Computed values

GGA-PBEsol predicts that the point defect Ni_Co in Co2IrNb in P4/mmm, tetragonal (1 in 16) has a substitution energy of -0.11 eV.